Calculated properties

Crystal; Space group; Case; Functional; Remark; Result; observed
CaRh3Si2; P6/mmm; -; DFT (LDA); -; average volume per atom 15.5 Å3/atom; -
Al₅AgTi₄; #123; [001] axis strained uniaxially by +2.4%; DFT-r2SCAN; -; "electronic density of states near the Fermi level (within about 0.2 eV) 0.652 states/eV per atom; strain energy E_s 3.131 meV/atom; uniaxial stress σ (positive in tension) 2.558 GPa"; -
Rb2NaNF6; Fm-3m; -; r²SCAN+rVV10; -; electron effective mass 1.53 m_0; -
Mn₂PbF₆; #162; -; WC; -; highest spin moment of any atom 4.588 μ_B; -
WFe4; I4/m; -; r²SCAN+rVV10; doubtful; formation enthalpy 0.59 eV atom⁻¹; -
ZnSn₂PbSe₄; #25; -; DFT-r2SCAN; -; "ρ 6.382 g/cm^3; average nearest-neighbor distance 2.776 Å; cell parameter a 4.129 Å; b-axis lattice constant 5.967 Å; cell length c 8.723 Å; average distance from the Se site to its first coordination shell 2.955 Å"; -
InSb; #63; -; DFT (LDA); doubtful: it includes the strain energy of another functional's geometry; ΔE relative to C2/m -89.18 meV/atom; -
C₆H₄Br₂O₂S; #7; -; MS0; doubtful; hole conductivity effective mass (directional harmonic mean) 5.524 m_0; -
MgMnCu4Zn2; P4/mmm; -; PET-OMat-S (machine-learned potential); -; "elastic stiffness c44 76.02 GPa; Poisson's ratio (Voigt–Reuss–Hill average) 0.361; polycrystalline longitudinal sound velocity 4.445 km/s; transverse wave speed c_T in a polycrystalline solid 2.070 km/s; elastic Debye temperature θ_D 292.0 K"; -
Ti₄Si₂CN; #164; -; PBEsol+DMFT; -; "long-time d-shell moment in the paramagnet (maximum over sites) 0.075 μ_B; largest instantaneous d-electron local moment 1.567 μ_B; QP mass enhancement 1.136"; -
Ag3NpO4; Fmmm; -; DFT-PBEsol; -; average volume per atom 14.2 Å3/atom; -
WSbS₅; #15; -; DFT-r2SCAN; -; "ρ 4.754 g/cm^3; average nearest-neighbor distance 2.385 Å; cell parameter a 6.910 Å; b-axis lattice constant 11.53 Å; cell length c 8.842 Å; conventional-cell β 112.5 °"; -
GaAlPAs; Cm; -; GFN1-xTB (tight binding); -; average volume per atom 22.2 Å3/atom; -
AlZnCo₂Rh₂Ti₂; #74; -; MACE-MPA-0 (machine-learned potential); -; "transverse wave speed c_T in a polycrystalline solid 3.057 km/s; elastic Debye temperature θ_D 430.5 K"; -
SnPb₃S₂Se₂; #25; [100] axis strained uniaxially by +1%; SOGGA; -; average volume per atom 26.2 Å3/atom; -
CuNi₂Zr₃; #123; -; vdW-DF-cx; -; electronic density of states near the Fermi level (within about 0.2 eV) 1.224 states/eV per atom; -
Zn₆BeTe₇; #146; -; DFT-PBEsol; -; formation enthalpy -0.39 eV atom⁻¹; -
AgAcSeO₆; #149; in the AcAgTeO₆ lattice; rMS-RPBEl; -; electronic density of states near the Fermi level (within about 0.2 eV) 0.887 states/eV per atom; -
AlS₂; #2; -; HSE06+D3; -; average volume per atom 23.3 Å3/atom; -
Nb2Si3C5; I-4m2; -; MACE-MPA-0 (machine-learned potential); -; incompressibility 184 GPa; -
SnAl₂GaPtSc₃Ge; #46; -; DFT-HSE06; -; calculated energy gap 0.00 eV; -
hexagonal diamond Si; P63/mmc; -2.4% biaxial strain in the (11-20) plane; DFT-HSE06; -; calculated minimum direct energy gap 1.402 eV; unstrained Si (Fd-3m): smallest direct gap = 3.5 eV (approximate value)
Ni₂TaW₅; #115; -; DFT-HSE06; -; formation enthalpy 0.23 eV atom⁻¹; -
NiTi₃S₆; #148; -; DFT-r2SCAN; -; electronic density of states near the Fermi level (within about 0.2 eV) 0.343 states/eV per atom; -
Ga₃PdPt₂LaCa₂; #38; 9 GPa; r²SCAN+SOC; -; average volume per atom 18.7 Å3/atom; -
InZn₄Cu₅; #123; [110] axis strained uniaxially by -1.6%; DFT-HSE06; -; calculated energy gap 0.00 eV; -
Zn₇Zr₆; #166; -; DFT-PBEsol; without LO-TO splitting; ω_max(Γ) 246 cm^-1; -
Heusler FeCo₂Si; -; -; DFT-HSE06; -; incompressibility 218 GPa; -
bcc Ar; Im-3m; -; HISS; -; calculated energy gap 11.07 eV; Ar (solid): band gap = 14.2 eV (between occupied and unoccupied single-particle bands)
Ag₃Co₂Hf₃; #189; -; SevenNet-0 (machine-learned potential); -; "arithmetic mean of the Voigt and Reuss shear moduli 27.66 GPa; aggregate Young's modulus Y (VRH) 76.70 GPa; elastic stiffness c11 138.6 GPa; elastic stiffness c12 93.73 GPa; elastic stiffness c13 100.6 GPa; elastic stiffness c33 151.0 GPa"; -
Ni₃FeMn₂; #123; -; MEAM (force field); without LO-TO splitting; ω_max(Γ) 270 cm^-1; -
PbAg₇; #225; -; DFT-HSE06; -; incompressibility 76 GPa; -